First-principles data

[r2SCAN+rVV10] MgSiN₂(100) with a MgAu(100) overlayer (remark: this method failed a lab check: work of separation): work per unit area to separate the interface into two free surfaces = 1.70 J m⁻²
[r2SCAN+rVV10 with HSE06 band edges] hexagonal Co(0001) on tetragonal HfO₂(101) (remark: this method failed a lab check: a barrier's change between two metals on one substrate): n-type SBH = 2.63 eV, p-type SBH = 3.68 eV
[r2SCAN+rVV10] CaS(100) with an Y₄C₅(100) overlayer: shortest nearest-neighbour distance across the interface = 2.61 Å, interface dipole barrier = 1.26 eV
[r2SCAN+rVV10] TiO2-terminated BaTiO₃(001)/Mo(110) interface (remark: this method failed a lab check: a work of adhesion's change between two substrates): reversible work per unit area to separate the interface into two free surfaces = 2.36 J m⁻², effective work of adhesion min(W_sep, 2γ_metal) = 2.36 J m⁻², angle of contact = 108 degrees
[r2SCAN+rVV10] Ta₃N₅(110) with a MgNb₂O₆(100) overlayer: work per unit area to separate the interface into two free surfaces = 1.47 J m⁻², shortest nearest-neighbour distance across the interface = 2.11 Å, interface dipole barrier = -1.51 eV
[r2SCAN+rVV10] Fm-3m NaCl(100) on Fm-3m PbS(100): work per unit area to separate the interface into two free surfaces = 0.276 J m⁻², shortest nearest-neighbour distance across the interface = 3.03 Å, interface dipole barrier = -0.267 eV
[DFT-r2SCAN] Pa₄Y₃C₁₀ (space group C2/m): average volume per atom = 15.1 Å³ per atom
[r2SCAN+rVV10] Pm-3m SrTiO3(110) on Fm-3m CeO2(110): work per unit area to separate the interface into two free surfaces = 1.27 J m⁻², shortest nearest-neighbour distance across the interface = 2.28 Å, interface dipole barrier = 1.38 eV
[r2SCAN+rVV10 with HSE06 band edges] R-3m Sb2Te3(0001) on P-1 HfZrO4(001) [baddeleyite (001)]: VBO (film relative to the substrate) = 3.03 eV, CBO (film relative to the substrate) = -2.12 eV
[r2SCAN+rVV10 with HSE06 band edges] HfB₁₂(110) on GaP(110) (remark: this method failed a lab check: a barrier's change between two metals on one substrate): n-type SBH = 1.34 eV, p-type SBH = 0.871 eV
[r2SCAN+rVV10] PbS(100) with a Ba₂PbO₄(001) overlayer: work per unit area to separate the interface into two free surfaces = 0.955 J m⁻², shortest nearest-neighbour distance across the interface = 2.62 Å, interface dipole barrier = -1.98 eV
[r2SCAN+rVV10 with HSE06 band edges] InAs(100)/Si(100) heterojunction: VBO (film relative to the substrate) = -0.00800 eV, CBO (film relative to the substrate) = -0.833 eV [measured: the interface of Si with InAs: valence band offset = 0.15 eV (in size, (110) face, amorphous Si overlayer, photoemission)]
[r2SCAN+rVV10] Fm-3m BaF2(111) on Pnma Sb2S3(100): work per unit area to separate the interface into two free surfaces = 0.258 J m⁻², shortest nearest-neighbour distance across the interface = 2.45 Å, interface dipole barrier = -0.372 eV
[r2SCAN+rVV10 with HSE06 band edges] Fd-3m LaNi2(100) on Fd-3m Si(100), fit 2 (remark: this method failed a lab check: a barrier's change between two metals on one substrate): n-type SBH = 0.436 eV, p-type SBH = 0.680 eV
[r2SCAN+rVV10] BaF₂(111) with a CaI₂(0001) overlayer: work per unit area to separate the interface into two free surfaces = 0.256 J m⁻², shortest nearest-neighbour distance across the interface = 3.61 Å, interface dipole barrier = 0.0209 eV
[DFT-r2SCAN] LuB₃ (space group Pmma) (remark: the crystal is unstable): −ΔE for reaction with Mg(s) = 0.08 eV per Mg atom